* α-cristobalite SiO2 cut along the (101) plane and hydroxylated to 4.9 Q³ Si–OH groups per nm², etch step (*O)SiF3 + FNO(g) → *ONO + SiF4(g) (FNO breaking the last Si-O back bond; once the site has reacted with 2 HF), 1.63 nm² supercell: HSE06-D3(BJ)//r2SCAN+rVV10 with a CCSD(T) cluster correction (remark: not checked against measurements) adsorption energy before reaction (negative if bound) -0.47 eV, reaction energy (from the separated reactants to the separated products) -0.01 eV, reaction energy (from the separated reactants to the adsorbed products, before desorption) -0.23 eV, desorption energy of the gaseous product 0.21 eV
* Si vacancy near the SiO2/4H-SiC(1-100) interface, interface 2, site 0.2 Å inside 4H-SiC, with 3 C and 1 O nearest neighbours bonded: HISS (remark: one site in one model; one charge is only metastable; the same calculation in HSE06 missed its lab check) transition level above valence band of 4H-SiC (-3/-4) 4.22 eV
* bare Ta(110), N atom (in C2H6N; bonded to 2 C, and to 2 Ta of the surface) of the adsorbed product of the step Ti(NMe2)4 → Ti(NMe2)3* + NMe2*, coverage 0.81 per nm²: RPBE ΔSCF on r2SCAN+rVV10 geometries (remark: not checked against measurements; the product may have lower forms) core-level N 1s binding-energy shift (relative to N bonded to 2 C and Ti in gaseous Ti(NMe2)4, after adding the adsorbate-free surface's work function) 0.49 eV
* Sr/Ti co-doped zinc-blende AlN (4.17% Sr and 4.17% Ti, as fractions of cation sites), zero external stress, random alloy modelled by one Al44Sr2Ti2N48 SQS: r²SCAN (remark: the same calculation in HSE06 missed its lab check) calculated band gap (counting any defect levels) 2.0 eV
* clean (-111) face of HfO2 in the monoclinic phase, F atom (bonded to N; one of 3 alike) of intact adsorbed NF3, adsorption density 0.76 nm⁻²: HSE06 ΔSCF on r2SCAN+rVV10 geometries (remark: its lab check passed, but had no case like this; at best metastable, as a reacted form is lower; less sure, as electrons probably drifted into a level that the hole pulls down) core-level F 1s binding energy (from the vacuum level of the adsorbate-free surface, calibrated to one measured line) 694.07 eV
* As vacancy near the interface of Al2O3 on an As-terminated In0.5Ga0.5As(001) surface, distance into In0.5Ga0.5As from interface 1 of 9.7 Å, interface 1 being the upper (001) face of In0.5Ga0.5As with As termination, against Al2O3, neighbours 2 Ga + 2 In: HSE06 (remark: one site in one model) net spin moment (charge state 0) 1 μB, shortest distance across the vacancy, In-In (charge state 0) 3.02 Å, largest Hirshfeld spin of one atom, on Ga (charge state 0) 0.32 μB
* galena (lead sulphide) (#225), W in an interstitial position, chemical potentials referenced to the elemental phases: rev-vdW-DF2 with HSE06 band edges (remark: a lower state may be missing; not checked against measurements) formation energy with Fermi level in mid gap 3.74 eV, most stable charge with Fermi level in mid gap 4 e
* tetragonal niobium arsenide (#109), suspended (100)-oriented film, 0.69 nm in thickness,, 4 atomic layers thick, top surface covered by an ordered chlorine overlayer at 2.4 atoms nm⁻²: RPBE on rescaled r2SCAN geometries (remark: not checked against measurements) adsorption energy per Cl atom (against ½ Cl2, negative if bound, without zero-point energy) -3.39 eV
* cubic copper (#225), decohesion at a (100) layer of silicon atoms substituting for copper, 1 Si per 4 primitive in-plane unit cells (planar density 3.92 × 10¹⁴ cm⁻²), electrically neutral cell, fracture plane between layers initially 1.79 Å apart: RPBE on rescaled r2SCAN geometries (remark: not checked against measurements) relaxed work of separation (both faces together) 2.40 J/m²
* F2 on hydroxylated β-Ga2O3(010) carrying 5.8 on-top and 5.8 bridging OH groups per square nanometre, coverage 0.73 per nm², reacted: split into OHF (with OH from the surface, unbound) and F (on Ga), 1 F-F bond opened: HSE06-D3//r2SCAN+rVV10 (remark: not checked against measurements; other products may be lower) reactive adsorption energy from the gas (negative if exothermic) -2.30 eV
* amorphous phase of In-Ga-Zn-O with 1:4:1 cation stoichiometry, In atom (bonded to 5 O; 3.49 Å from the defect) at interstitial H (charge -1; as H on metal; nearest metals Zn at 1.7 Å, Zn at 1.7 Å, Ga at 2.6 Å, Ga at 3.1 Å and In at 3.3 Å): HSE06 on r2SCAN geometries (remark: such values missed their lab check, which had only other elements; a learned potential made the glass; usually not the lowest form at this charge) quadrupole coupling C_Q of ¹¹⁵In 397 MHz
* non-crystalline Al2O3 layer over a non-crystalline InGa3Zn2O8 underlayer, O atom (bonded to 1 H at 1.00 Å and 2 Al at 1.78 to 1.86 Å; bonded to the added H; 1.9 Å into the amorphous Al2O3 from the interface) at an O vacancy with added 2 H (charge +4; 0.4 Å into the amorphous Al2O3 from the interface) in a stack: r2SCAN ΔSCF on HSE06 geometries (remark: atoms' shifts narrowly missed their lab check; one small model of the interface; includes a wider rearrangement of the stack; an unsure alignment; the passivant doesn't stay bonded at the defect) core-level O 1s binding-energy shift (relative to the same atom without the defect) 2.31 eV